Relaxed structures from a DFT study of interstitial H in amorphous SnO2

They can include metastable forms and reference structures, such as a clean host or a free molecule. Learned potentials proposed many of the starting structures, and made any amorphous part.

A periodic cell (HO104Sn52, charge +1), relaxed in HSE06:
157
Lattice="12.7492 0 0 0 12.7492 0 0 0 12.7492" pbc="T T T"
O 1.854 7.734 0.147
O 9.747 5.907 0.156
Sn 3.953 4.022 0.336
O 6.697 1.023 0.464
Sn 1.14 1.364 0.488
Sn 10.21 2.019 0.537
O 5.644 7.588 0.468
Sn 8.724 7.662 0.544
O 5.9 4.625 0.56
O 8.575 3.259 0.727
O 0.035 5.99 0.719
O 3.125 2.281 0.805
Sn 12.102 9.861 0.902
O 1.407 10.263 0.916
O 11.902 0.892 1.196
O 6.506 11.335 1.156
O 0.62 3.16 1.374
Sn 1.884 6.2 1.543
O 3.73 9.452 1.519
O 7.744 9.108 1.614
Sn 5.757 9.364 1.601
O 3.777 5.495 1.744
O 7.778 6.263 1.741
O 10.17 8.392 1.703
O 9.34 0.738 1.833
O 10.638 10.919 1.792
O 2.003 0.412 1.998
O 10.758 3.461 2.006
Sn 9.226 4.846 1.982
Sn 5.763 6.093 1.991
Sn 7.347 0.128 2.187
Sn 3.888 1.375 2.389
O 5.29 2.748 2.412
O 0.028 9.155 2.675
Sn 10.949 12.623 2.745
Sn 2.113 9.511 2.751
O 5.207 0.028 2.938
Sn 9.203 9.682 2.912
O 2.139 7.457 3.04
Sn 12.42 3.547 3.092
O 5.559 7.756 3.081
O 0.745 5.214 3.17
O 8.275 3.689 3.344
O 5.931 10.197 3.426
O 8.492 11.584 3.374
O 2.931 11.388 3.575
O 9.892 5.675 3.682
O 12.569 11.683 3.721
O 5.674 5.071 3.8
Sn 1.451 0.072 3.918
O 7.403 1.224 3.869
O 0.038 1.668 3.999
Sn 6.463 3.122 3.979
O 2.894 1.572 4.102
O 10.331 0.522 4.533
O 8.197 8.796 4.478
O 10.438 9.873 4.525
Sn 4.786 11.47 4.451
Sn 12.395 9.626 4.582
O 1.698 9.585 4.748
O 11.398 3.651 4.781
O 2.807 4.759 4.806
Sn 1.424 6.213 4.813
Sn 6.213 8.678 4.8
Sn 9.366 4.32 5.033
O 12.687 7.61 5.074
Sn 8.407 0.015 5.196
Sn 4.461 5.654 5.338
O 5.174 2.446 5.492
O 4.542 9.698 5.462
O 6.624 11.655 5.497
O 3.046 7.177 5.589
Sn 11.519 1.785 5.665
O 7.351 3.943 5.664
O 1.643 0.24 5.918
O 5.728 7.087 5.949
Sn 3.391 1.556 6.025
O 9.577 2.428 6.047
Sn 9.099 9.491 6.226
O 4.356 12.565 6.156
Sn 2.903 9.019 6.395
O 10.306 7.884 6.529
O 9.156 11.438 6.534
O 12.452 9.903 6.581
O 7.428 1.17 6.669
O 0.455 5.705 6.666
O 7.055 9.139 6.716
O 11.927 0.142 6.945
O 9.834 5.007 6.936
O 4.846 4.621 7.025
Sn 6.317 3.023 7.128
Sn 12.445 7.758 7.06
O 2.578 2.797 7.213
Sn 6.126 12.532 7.229
Sn 0.932 11.656 7.342
O 11.781 2.842 7.398
O 2.573 10.657 7.396
O 1.564 8.105 7.665
Sn 9.718 3.085 7.938
O 7.509 6.394 7.876
Sn 6.091 7.824 7.931
Sn 9.522 6.8 8.043
O 4.142 8.272 8.016
O 5.257 1.421 8.116
Sn 12.347 4.666 8.15
O 7.831 3.558 8.383
O 9.098 8.966 8.419
Sn 3.44 4.059 8.491
O 11.552 6.614 8.468
Sn 11.099 12.592 8.74
O 9.612 1.246 8.793
O 7.107 11.893 8.792
O 1.715 0.104 8.912
O 12.483 11.083 8.961
O 1.035 3.761 9.126
O 5.468 3.745 9.22
O 3.008 5.731 9.252
Sn 2.721 7.638 9.332
O 10.713 4.059 9.369
Sn 7.122 5.112 9.534
O 6.384 9.163 9.52
Sn 8.068 10.24 9.528
O 9.677 11.55 9.675
Sn 1.24 1.866 9.8
O 3.182 2.521 9.847
O 9.038 6.146 9.879
O 5.883 6.623 9.898
O 12.252 0.753 10.093
Sn 5.034 1.792 10.116
O 0.958 7.708 10.12
Sn 8.51 0.398 10.32
O 7.041 1.686 10.642
Sn 0.83 11.717 10.584
O 2.093 10.249 10.824
O 4.727 0.018 10.939
O 12.065 5.566 11.044
O 3.829 8.14 10.977
O 7.957 4.25 11.141
Sn 10.035 4.925 11.129
O 7.688 11.435 11.209
Sn 5.871 8.158 11.261
O 0.856 2.612 11.632
O 7.884 8.294 11.617
O 1.757 0.312 11.69
O 9.69 0.909 11.762
O 5.049 2.937 11.776
Sn 0.169 7.25 11.794
H 11.386 11.921 12.026
O 11.029 3.467 12.127
O 12.148 11.329 12.084
Sn 5.987 11.922 12.114
O 11.647 8.625 12.223
O 5.154 10.006 12.191
Sn 6.951 2.964 12.42
Sn 0.171 4.263 12.403
Sn 2.926 9.408 12.366
O 2.209 4.901 12.579

A periodic cell (HO104Sn52, charge +1), relaxed in r2SCAN:
157
Lattice="12.7492 0 0 0 12.7492 0 0 0 12.7492" pbc="T T T"
O 9.764 5.962 0.117
O 1.86 7.715 0.125
O 5.788 7.633 0.423
O 6.618 0.979 0.501
Sn 1.119 1.346 0.474
Sn 4.096 3.972 0.453
Sn 8.807 7.752 0.482
Sn 10.177 2.076 0.579
O 5.989 4.697 0.561
O 3.143 2.193 0.685
O 8.553 3.334 0.815
O 0.031 6.024 0.764
Sn 12.007 9.822 0.911
O 1.433 10.238 0.923
O 11.871 0.944 1.19
O 6.39 11.33 1.188
O 0.671 3.137 1.437
Sn 1.937 6.197 1.54
O 3.767 9.379 1.522
O 7.807 9.189 1.558
Sn 5.79 9.37 1.62
O 10.232 8.405 1.731
O 9.315 0.709 1.793
O 3.834 5.532 1.796
O 7.863 6.398 1.773
O 2.003 0.302 1.904
O 10.572 10.9 1.893
O 10.77 3.509 2.042
Sn 9.24 4.92 2.008
Sn 5.837 6.109 1.971
Sn 7.333 0.094 2.221
Sn 3.902 1.298 2.286
O 5.187 2.805 2.369
O 0.025 9.124 2.667
Sn 2.129 9.5 2.744
Sn 10.951 12.634 2.73
O 5.253 0.068 3.016
Sn 9.207 9.692 2.958
Sn 12.436 3.54 3.131
O 2.152 7.451 3.065
O 5.602 7.766 3.067
O 0.737 5.224 3.176
O 8.28 3.742 3.366
O 8.446 11.593 3.442
O 5.993 10.197 3.463
O 2.989 11.373 3.535
O 9.932 5.699 3.742
O 12.568 11.654 3.692
O 5.71 5.091 3.807
Sn 1.458 0.03 3.852
O 7.419 1.266 3.88
Sn 6.458 3.145 3.941
O 0.022 1.624 3.97
O 2.865 1.579 3.978
O 10.324 0.517 4.522
O 8.23 8.765 4.507
Sn 4.823 11.449 4.488
Sn 12.389 9.617 4.571
O 10.432 9.901 4.589
O 11.416 3.636 4.834
O 2.79 4.716 4.822
Sn 1.419 6.204 4.813
Sn 6.245 8.649 4.818
O 1.698 9.614 4.762
Sn 9.359 4.317 5.065
O 12.678 7.609 5.082
Sn 8.408 0.059 5.254
Sn 4.455 5.63 5.335
O 5.179 2.467 5.441
O 4.562 9.671 5.48
O 3.047 7.159 5.6
O 6.666 11.628 5.583
Sn 11.526 1.747 5.67
O 7.332 3.928 5.692
O 1.662 0.193 5.836
Sn 3.436 1.556 5.876
O 5.734 7.06 5.964
O 9.556 2.376 6.051
O 4.375 12.56 6.15
Sn 9.106 9.523 6.291
Sn 2.911 9.013 6.403
O 10.306 7.878 6.552
O 12.436 9.916 6.589
O 9.218 11.487 6.621
O 7.396 1.167 6.742
O 0.448 5.686 6.678
O 7.078 9.117 6.735
O 11.923 0.063 6.905
O 4.766 4.583 7.032
O 9.86 4.974 6.978
Sn 12.424 7.728 7.074
O 2.572 2.652 7.192
Sn 6.274 3.003 7.156
Sn 0.912 11.591 7.258
Sn 6.139 12.483 7.338
O 11.769 2.77 7.432
O 2.6 10.667 7.425
O 1.546 8.112 7.653
H 2.056 1.164 7.879
O 7.497 6.352 7.887
Sn 6.089 7.809 7.945
Sn 9.697 3.028 7.958
O 4.13 8.258 8.024
O 5.184 1.381 8.131
Sn 9.511 6.793 8.081
Sn 12.32 4.632 8.155
O 7.814 3.524 8.407
O 1.674 0.482 8.48
Sn 3.32 4.019 8.492
O 11.546 6.588 8.511
O 9.123 8.921 8.498
Sn 11.064 12.48 8.689
O 9.605 1.162 8.77
O 7.191 11.82 8.884
O 12.59 11.097 8.984
O 1.039 3.705 9.094
O 5.414 3.731 9.217
O 2.94 5.716 9.262
Sn 2.681 7.635 9.331
O 10.711 4.004 9.393
O 6.352 9.186 9.508
Sn 7.091 5.076 9.555
Sn 8.161 10.044 9.846
O 9.727 11.482 9.81
Sn 1.125 1.815 9.931
O 3.093 2.51 9.904
O 9.024 6.162 9.924
O 5.88 6.621 9.924
O 12.179 0.66 10.095
O 0.905 7.781 10.105
Sn 8.434 0.321 10.237
Sn 4.934 1.791 10.152
O 6.916 1.577 10.492
O 2.049 10.29 10.834
Sn 0.509 11.519 10.893
O 4.597 0.009 10.989
O 12.116 5.526 11.039
O 3.789 8.126 10.974
O 8.012 4.195 11.107
Sn 10.056 4.911 11.127
Sn 5.823 8.198 11.233
O 7.702 11.449 11.344
O 1.625 0.324 11.534
O 7.962 8.525 11.51
O 0.773 2.628 11.689
O 9.087 1.455 11.758
O 5.18 2.932 11.813
Sn 0.154 7.246 11.79
O 5.104 10.022 12.139
Sn 5.927 11.938 12.119
O 11.045 3.481 12.172
O 11.551 8.561 12.195
Sn 7.173 2.739 12.27
O 11.965 11.308 12.312
Sn 2.912 9.426 12.368
Sn 0.188 4.29 12.499
O 2.26 4.84 12.671

A periodic cell (HO104Sn52, charge +1), relaxed in HSE06:
157
Lattice="12.7492 0 0 0 12.7492 0 0 0 12.7492" pbc="T T T"
O 9.727 5.954 0.116
O 1.904 7.68 0.13
O 5.753 7.656 0.438
O 6.664 0.928 0.463
Sn 1.114 1.354 0.497
Sn 4.107 3.952 0.482
Sn 8.756 7.734 0.491
Sn 10.179 2.079 0.585
O 5.938 4.751 0.553
O 3.137 2.189 0.719
O 8.545 3.321 0.798
O 0.062 6.011 0.776
Sn 12.023 9.833 0.914
O 1.436 10.198 0.924
O 11.863 0.953 1.21
O 6.392 11.304 1.17
O 0.645 3.135 1.448
O 3.763 9.4 1.529
Sn 1.949 6.175 1.555
O 7.785 9.165 1.59
Sn 5.779 9.365 1.641
O 10.203 8.414 1.683
O 9.318 0.702 1.783
O 3.813 5.495 1.848
O 7.829 6.375 1.76
O 1.976 0.323 1.937
O 10.585 10.892 1.904
O 10.764 3.53 2.025
Sn 9.213 4.912 1.995
Sn 5.802 6.117 1.983
Sn 7.33 0.072 2.192
Sn 3.884 1.294 2.311
O 5.185 2.785 2.357
O 0.018 9.158 2.678
Sn 2.119 9.49 2.743
Sn 10.937 12.63 2.73
Sn 9.214 9.67 2.946
O 5.223 0.039 2.984
Sn 12.416 3.548 3.136
O 2.128 7.448 3.057
O 5.595 7.764 3.082
O 0.76 5.197 3.21
O 8.274 3.717 3.343
O 8.439 11.573 3.406
O 5.951 10.194 3.472
O 2.958 11.386 3.56
O 9.876 5.697 3.724
O 12.548 11.68 3.715
O 7.398 1.237 3.84
O 5.695 5.079 3.813
Sn 1.436 0.045 3.878
Sn 6.457 3.137 3.908
O 2.859 1.58 3.997
O 0.02 1.655 4.012
O 10.299 0.53 4.512
O 8.206 8.782 4.499
Sn 4.792 11.454 4.491
Sn 12.394 9.62 4.581
O 10.436 9.842 4.571
O 1.7 9.6 4.75
O 11.37 3.637 4.807
Sn 1.436 6.202 4.829
Sn 6.225 8.658 4.826
O 2.805 4.723 4.891
Sn 9.345 4.319 5.048
O 12.696 7.614 5.093
Sn 8.382 0.012 5.2
O 5.194 2.442 5.409
Sn 4.473 5.622 5.361
O 4.549 9.68 5.49
O 7.34 3.918 5.645
O 3.055 7.167 5.594
O 6.624 11.637 5.564
Sn 11.488 1.763 5.67
O 1.66 0.199 5.851
Sn 3.443 1.569 5.878
O 5.727 7.065 5.972
O 9.55 2.411 6.063
O 4.373 12.58 6.163
Sn 9.096 9.499 6.265
Sn 2.899 9.014 6.402
O 9.176 11.449 6.536
O 10.309 7.892 6.582
O 12.454 9.933 6.586
O 7.416 1.151 6.688
O 0.436 5.684 6.671
O 7.074 9.105 6.727
O 11.905 0.094 6.93
O 4.843 4.534 7.033
O 9.806 4.995 6.96
Sn 6.319 2.977 7.093
Sn 12.432 7.712 7.072
O 2.634 2.655 7.221
Sn 0.901 11.605 7.265
Sn 6.146 12.506 7.314
O 11.755 2.814 7.405
O 2.575 10.669 7.406
O 1.542 8.118 7.658
H 2.047 1.182 7.89
O 7.493 6.373 7.911
Sn 9.694 3.076 7.952
Sn 6.091 7.821 7.952
O 4.134 8.261 8.021
O 5.253 1.43 8.13
Sn 9.511 6.785 8.082
Sn 12.355 4.627 8.167
O 7.789 3.539 8.381
O 1.655 0.51 8.487
Sn 3.411 3.999 8.508
O 11.55 6.573 8.49
O 9.103 8.926 8.497
Sn 11.109 12.562 8.741
O 9.624 1.212 8.785
O 7.196 11.832 8.844
O 12.609 11.158 9.012
O 1.032 3.681 9.116
O 2.907 5.715 9.11
O 5.395 3.773 9.312
Sn 2.7 7.619 9.319
O 10.714 4.037 9.38
O 6.355 9.186 9.512
Sn 7.083 5.08 9.559
Sn 8.144 10.073 9.794
O 9.727 11.519 9.761
O 3.122 2.503 9.912
O 9.031 6.151 9.916
O 5.892 6.634 9.932
Sn 1.157 1.826 9.96
O 12.203 0.706 10.14
O 0.948 7.728 10.123
Sn 8.447 0.326 10.215
Sn 4.968 1.812 10.166
O 6.949 1.587 10.454
O 2.052 10.287 10.87
Sn 0.537 11.523 10.92
O 4.656 0.015 10.957
O 3.799 8.121 10.959
O 8.022 4.182 11.086
Sn 10.059 4.917 11.13
O 12.114 5.532 11.081
Sn 5.827 8.201 11.241
O 7.699 11.445 11.294
O 7.934 8.509 11.533
O 1.628 0.331 11.564
O 0.793 2.632 11.716
O 9.092 1.441 11.759
Sn 0.196 7.235 11.81
O 5.221 2.873 11.877
O 5.084 10.022 12.119
Sn 5.936 11.908 12.104
Sn 7.223 2.685 12.229
O 11.043 3.477 12.167
O 11.635 8.573 12.207
O 11.988 11.316 12.323
Sn 2.925 9.398 12.373
Sn 0.185 4.284 12.514
O 2.275 4.815 12.698

A periodic cell (HO104Sn52, charge +1), relaxed in r2SCAN:
157
Lattice="12.7492 0 0 0 12.7492 0 0 0 12.7492" pbc="T T T"
O 9.751 5.93 0.099
O 1.802 7.769 0.153
Sn 4.063 3.988 0.348
O 5.816 7.617 0.413
O 6.594 0.979 0.503
Sn 1.107 1.333 0.504
Sn 8.791 7.713 0.496
Sn 10.184 2.068 0.56
O 5.963 4.652 0.554
O 3.173 2.225 0.745
O 0.051 5.921 0.669
O 8.557 3.33 0.796
Sn 12.284 10.075 0.755
O 1.614 10.359 0.895
O 11.86 0.918 1.228
O 6.362 11.33 1.192
O 0.648 3.145 1.336
Sn 1.898 6.186 1.495
O 7.824 9.22 1.506
O 3.81 9.305 1.515
Sn 5.82 9.352 1.621
O 9.288 0.688 1.735
O 3.796 5.518 1.726
O 7.824 6.343 1.753
O 10.659 10.83 1.751
O 10.15 8.181 1.856
O 2.002 0.405 2.004
O 10.756 3.487 2.027
Sn 9.231 4.906 2.016
Sn 5.811 6.072 1.967
Sn 7.322 0.079 2.23
Sn 3.899 1.37 2.395
O 5.255 2.79 2.438
O 0.11 9.251 2.57
Sn 2.196 9.499 2.737
Sn 10.851 12.545 2.716
Sn 9.263 9.62 2.912
O 5.261 0.07 3.017
O 2.136 7.432 3.032
Sn 12.437 3.527 3.083
O 0.718 5.217 3.124
O 5.628 7.75 3.059
O 8.285 3.712 3.383
O 8.578 11.59 3.38
O 6.022 10.199 3.458
O 2.997 11.381 3.544
O 9.916 5.693 3.747
O 12.561 11.701 3.714
O 5.702 5.084 3.814
Sn 1.472 0.052 3.929
O 7.445 1.239 3.902
O 0.123 1.691 4.028
Sn 6.466 3.129 4.003
O 2.94 1.517 4.142
O 10.352 0.545 4.501
O 8.241 8.785 4.495
Sn 12.425 9.654 4.502
O 10.463 9.924 4.538
Sn 4.839 11.453 4.476
O 1.732 9.594 4.742
O 11.405 3.623 4.801
O 2.771 4.746 4.767
Sn 1.401 6.231 4.753
Sn 6.26 8.65 4.811
O 12.662 7.642 5.005
Sn 9.385 4.298 5.065
Sn 8.45 0.086 5.275
Sn 4.429 5.652 5.308
O 5.161 2.433 5.529
O 4.575 9.669 5.465
O 3.031 7.17 5.581
O 6.714 11.642 5.553
Sn 11.572 1.747 5.665
O 7.353 3.916 5.72
O 1.661 0.195 5.941
O 5.726 7.069 5.953
Sn 3.412 1.488 6.095
O 9.584 2.338 6.07
O 4.39 12.488 6.186
Sn 9.113 9.539 6.255
Sn 2.92 9.007 6.4
O 10.29 7.894 6.517
O 12.459 9.919 6.532
O 0.407 5.731 6.602
O 9.259 11.496 6.626
O 7.088 9.121 6.73
O 7.398 1.164 6.783
O 11.942 0.088 6.94
O 4.762 4.639 7.01
O 9.933 4.956 6.986
Sn 12.416 7.785 7.009
Sn 6.275 2.998 7.179
O 2.487 2.726 7.253
Sn 0.928 11.594 7.331
Sn 6.151 12.451 7.324
O 11.824 2.763 7.434
O 2.604 10.637 7.437
O 1.535 8.105 7.651
O 7.519 6.355 7.857
Sn 6.084 7.8 7.928
Sn 9.714 2.985 7.971
O 4.126 8.255 8.029
O 5.115 1.326 8.12
Sn 12.233 4.703 8.057
Sn 9.516 6.831 8.077
O 7.841 3.511 8.407
Sn 3.349 4.105 8.458
O 11.546 6.653 8.477
O 9.13 8.921 8.501
Sn 11.039 12.434 8.7
O 9.592 1.128 8.779
O 1.716 0.09 8.937
O 12.475 10.989 8.94
O 7.174 11.793 8.882
O 5.441 3.706 9.144
O 0.964 3.876 9.1
O 2.986 5.761 9.305
Sn 2.653 7.678 9.35
O 10.711 3.992 9.379
Sn 7.138 5.082 9.532
O 6.348 9.166 9.502
Sn 1.084 1.925 9.557
O 9.694 11.466 9.847
O 3.058 2.585 9.865
O 9.034 6.139 9.907
O 5.902 6.598 9.904
Sn 8.154 10.018 9.863
O 12.205 0.718 10.016
Sn 4.88 1.803 10.11
O 0.885 7.793 10.147
Sn 8.405 0.303 10.239
O 6.837 1.493 10.508
Sn 0.795 11.657 10.585
O 2.189 10.253 10.726
O 12.077 5.545 10.996
O 3.805 8.053 11.008
O 4.458 0.093 11.134
O 8.004 4.165 11.091
Sn 10.055 4.878 11.125
Sn 5.835 8.171 11.224
O 7.646 11.447 11.344
O 7.969 8.501 11.496
H 2.937 0.131 11.646
O 0.834 2.443 11.556
O 9.051 1.467 11.739
O 5.167 2.96 11.738
O 1.946 0.133 11.824
Sn 0.091 7.263 11.818
O 11.088 3.428 12.118
O 5.094 10.033 12.105
O 12.298 11.495 12.113
Sn 5.896 11.962 12.136
Sn 7.153 2.73 12.27
Sn 0.266 4.209 12.3
O 11.586 8.66 12.307
Sn 2.96 9.415 12.338
O 2.27 4.837 12.536

A periodic cell (HO104Sn52, charge +1), relaxed in HSE06:
157
Lattice="12.7492 0 0 0 12.7492 0 0 0 12.7492" pbc="T T T"
O 9.709 5.918 0.096
O 1.848 7.736 0.149
Sn 4.07 3.976 0.37
O 5.794 7.631 0.42
O 6.629 0.944 0.475
Sn 1.113 1.352 0.529
Sn 8.739 7.694 0.503
Sn 10.184 2.069 0.56
O 5.924 4.691 0.558
O 0.077 5.925 0.68
O 3.173 2.228 0.779
O 8.547 3.311 0.785
Sn 12.292 10.086 0.758
O 1.614 10.323 0.891
O 11.861 0.93 1.23
O 6.37 11.313 1.183
O 0.628 3.149 1.354
Sn 1.91 6.173 1.509
O 7.8 9.198 1.529
O 3.805 9.325 1.522
Sn 5.808 9.346 1.634
O 9.301 0.686 1.736
O 7.798 6.323 1.748
O 3.779 5.495 1.761
O 10.128 8.207 1.798
O 10.678 10.845 1.763
O 1.985 0.421 2.026
O 10.749 3.501 2.01
Sn 9.202 4.889 2.007
Sn 5.785 6.076 1.979
Sn 7.321 0.069 2.205
Sn 3.891 1.366 2.417
O 5.252 2.771 2.445
O 0.111 9.288 2.582
Sn 2.187 9.497 2.736
Sn 10.864 12.559 2.715
Sn 9.266 9.617 2.893
O 5.231 0.044 2.995
O 2.113 7.435 3.025
Sn 12.415 3.54 3.089
O 0.73 5.201 3.149
O 5.623 7.747 3.066
O 8.271 3.696 3.375
O 8.555 11.574 3.354
O 5.972 10.191 3.462
O 2.965 11.391 3.569
O 9.87 5.681 3.728
O 12.548 11.72 3.736
O 5.684 5.076 3.818
Sn 1.452 0.066 3.947
O 7.425 1.214 3.869
O 0.099 1.705 4.048
Sn 6.461 3.122 3.993
O 2.924 1.525 4.149
O 10.326 0.543 4.496
O 8.22 8.805 4.473
Sn 12.431 9.654 4.512
O 10.468 9.874 4.514
Sn 4.809 11.455 4.482
O 1.734 9.579 4.732
O 11.368 3.622 4.777
O 2.778 4.762 4.808
Sn 1.412 6.234 4.762
Sn 6.243 8.66 4.811
O 12.676 7.643 5.018
Sn 9.364 4.303 5.056
Sn 8.418 0.035 5.221
Sn 4.439 5.654 5.322
O 5.173 2.414 5.521
O 4.566 9.678 5.481
O 6.668 11.644 5.536
O 3.038 7.18 5.571
Sn 11.528 1.76 5.661
O 7.347 3.906 5.697
O 1.658 0.201 5.95
O 5.721 7.079 5.952
Sn 3.414 1.495 6.082
O 9.574 2.377 6.07
Sn 9.105 9.515 6.218
O 4.387 12.507 6.196
Sn 2.91 9.008 6.399
O 10.292 7.909 6.54
O 12.475 9.92 6.533
O 9.215 11.457 6.542
O 0.4 5.729 6.6
O 7.416 1.149 6.734
O 7.095 9.104 6.715
O 11.928 0.116 6.968
O 4.809 4.614 6.999
O 9.881 4.981 6.968
Sn 12.425 7.776 7.008
Sn 6.295 2.985 7.156
O 2.552 2.73 7.267
Sn 0.917 11.609 7.34
Sn 6.161 12.469 7.304
O 11.796 2.803 7.401
O 2.574 10.635 7.424
O 1.54 8.096 7.652
O 7.514 6.375 7.877
Sn 6.091 7.811 7.924
Sn 9.712 3.025 7.959
O 4.132 8.245 8.024
O 5.177 1.348 8.133
Sn 12.261 4.696 8.064
Sn 9.516 6.827 8.075
O 7.83 3.524 8.388
Sn 3.428 4.083 8.461
O 11.549 6.639 8.454
O 9.114 8.911 8.511
O 9.61 1.17 8.793
O 7.18 11.798 8.849
Sn 11.081 12.507 8.756
O 1.706 0.099 8.964
O 12.484 11.038 8.958
O 0.951 3.836 9.105
O 5.447 3.716 9.168
O 2.968 5.738 9.233
Sn 2.675 7.646 9.334
O 10.711 4.025 9.363
Sn 7.144 5.087 9.534
O 6.355 9.156 9.502
Sn 1.124 1.927 9.616
Sn 8.146 10.031 9.83
O 9.692 11.493 9.806
O 3.092 2.579 9.871
O 9.039 6.127 9.898
O 5.916 6.595 9.919
O 12.233 0.756 10.061
Sn 4.909 1.805 10.125
Sn 8.412 0.302 10.216
O 0.932 7.758 10.16
O 6.866 1.499 10.482
Sn 0.817 11.66 10.604
O 2.195 10.267 10.762
O 12.081 5.551 11.035
O 3.816 8.062 10.983
O 4.494 0.1 11.14
O 8.017 4.151 11.073
Sn 10.062 4.885 11.125
Sn 5.84 8.168 11.226
O 7.64 11.442 11.301
O 7.948 8.492 11.513
O 0.854 2.463 11.592
H 2.934 0.146 11.672
O 9.056 1.445 11.74
O 1.95 0.163 11.835
O 5.201 2.93 11.775
Sn 0.134 7.258 11.829
O 11.084 3.429 12.116
O 5.087 10.027 12.098
O 12.32 11.5 12.121
Sn 5.905 11.933 12.13
Sn 7.193 2.683 12.232
Sn 0.26 4.214 12.328
O 11.663 8.669 12.306
Sn 2.97 9.393 12.34
O 2.278 4.815 12.564

A periodic cell (HO104Sn52, charge -1), relaxed in r2SCAN:
157
Lattice="12.7492 0 0 0 12.7492 0 0 0 12.7492" pbc="T T T"
O 9.737 6 0.038
O 1.8 7.742 0.145
Sn 4.02 4.096 0.207
O 6.569 1.035 0.429
Sn 1.092 1.368 0.389
O 5.795 7.643 0.386
Sn 10.151 2.132 0.488
O 5.937 4.704 0.465
Sn 8.775 7.766 0.488
O 3.161 2.359 0.689
O 12.743 5.985 0.742
O 8.512 3.37 0.754
Sn 12.222 10.07 0.952
O 1.524 10.262 1.029
O 11.81 1.02 1.088
O 6.365 11.372 1.114
O 0.641 3.17 1.315
O 7.794 9.245 1.511
Sn 1.873 6.183 1.572
O 3.764 9.329 1.564
Sn 5.784 9.393 1.576
O 9.253 0.746 1.686
O 3.797 5.553 1.663
O 7.804 6.362 1.707
O 10.51 10.861 1.704
O 2.082 0.42 1.842
Sn 5.794 6.09 1.924
O 10.118 8.205 1.875
O 10.74 3.535 1.974
Sn 9.211 4.935 1.968
Sn 7.285 0.114 2.167
Sn 3.908 1.441 2.285
O 5.319 2.795 2.386
Sn 10.859 12.613 2.589
O 12.743 9.125 2.758
O 5.184 0.06 2.944
Sn 2.08 9.449 2.858
Sn 9.249 9.668 2.932
Sn 12.424 3.542 3.039
O 5.608 7.764 3.017
O 2.164 7.419 3.088
O 0.765 5.182 3.152
O 12.596 11.791 3.171
O 8.298 3.703 3.351
O 5.949 10.225 3.412
O 8.511 11.624 3.359
O 2.878 11.287 3.572
O 9.886 5.719 3.695
Sn 1.427 0.049 3.751
O 7.41 1.249 3.847
O 5.752 5.1 3.757
O 2.922 1.492 4.024
O 0.117 1.72 3.975
Sn 6.47 3.135 3.974
O 10.373 0.507 4.439
Sn 4.759 11.454 4.427
O 8.15 8.885 4.461
O 2.913 4.722 4.562
O 10.507 9.866 4.56
O 11.406 3.644 4.757
Sn 6.181 8.667 4.77
Sn 12.282 8.985 4.798
Sn 1.451 6.056 4.913
O 1.569 9.424 4.863
Sn 9.386 4.304 5.008
Sn 8.43 0.092 5.201
Sn 4.493 5.623 5.289
O 12.582 7.108 5.258
O 4.452 9.632 5.371
O 5.153 2.445 5.476
O 6.64 11.673 5.487
Sn 11.562 1.733 5.598
O 7.303 3.957 5.692
O 3.052 7.078 5.668
O 1.618 0.104 5.763
O 5.757 7.054 5.921
Sn 3.399 1.479 5.968
O 9.573 2.335 5.984
O 4.324 12.467 6.151
Sn 8.993 9.555 6.261
O 10.041 7.886 6.353
Sn 2.871 8.932 6.426
O 9.188 11.513 6.549
O 7.393 1.183 6.713
O 6.943 9.201 6.692
O 12.434 9.839 6.702
O 1.155 5.106 6.82
O 11.935 0.049 6.935
O 9.983 4.938 6.887
O 4.522 4.57 6.997
O 2.266 2.548 7.05
Sn 6.247 3.033 7.177
O 11.794 2.752 7.346
Sn 0.975 11.662 7.278
Sn 6.135 12.487 7.261
O 2.555 10.556 7.465
O 7.531 6.353 7.785
O 1.561 7.997 7.758
Sn 9.766 2.971 7.909
Sn 9.592 6.777 7.897
Sn 6.123 7.816 7.923
O 5.112 1.366 8.019
Sn 12.281 4.681 7.959
O 4.151 8.204 8.027
Sn 2.73 4.203 8.072
O 11.658 6.589 8.247
O 7.946 3.544 8.303
Sn 12.495 8.554 8.37
O 8.995 8.983 8.423
O 9.637 1.127 8.736
Sn 11.091 12.435 8.724
O 1.707 0.071 8.828
O 7.187 11.846 8.817
O 12.569 10.933 8.996
O 0.888 3.732 9.089
O 5.642 3.747 9.066
O 10.742 4.037 9.313
H 11.098 8.859 9.277
Sn 7.173 5.091 9.44
O 2.974 5.642 9.37
Sn 2.75 7.555 9.383
O 6.296 9.232 9.496
O 3.091 2.673 9.632
Sn 1.236 1.804 9.753
O 9.1 6.22 9.78
Sn 8.112 10.082 9.818
O 9.702 11.492 9.822
O 5.961 6.654 9.864
Sn 4.891 1.915 9.985
O 12.222 0.655 10.061
O 0.874 7.91 10.15
Sn 8.391 0.356 10.174
O 6.885 1.626 10.41
Sn 0.786 11.676 10.707
O 4.599 0.106 10.858
O 2.177 10.278 10.853
O 8.036 4.261 11.048
Sn 10.062 4.971 11.032
O 12.094 5.665 10.993
O 3.795 8.047 11.038
Sn 5.841 8.202 11.204
O 7.634 11.502 11.29
O 1.821 0.429 11.528
O 7.957 8.549 11.481
O 0.781 2.629 11.55
O 5.139 3.023 11.648
O 9.058 1.509 11.676
Sn 0.067 7.335 11.889
O 11.037 3.543 12.084
O 5.073 10.045 12.124
Sn 5.855 12.013 12.057
Sn 7.128 2.8 12.185
Sn 0.201 4.308 12.34
O 12.319 11.453 12.254
O 11.569 8.72 12.367
Sn 2.942 9.415 12.428
O 2.204 4.949 12.525
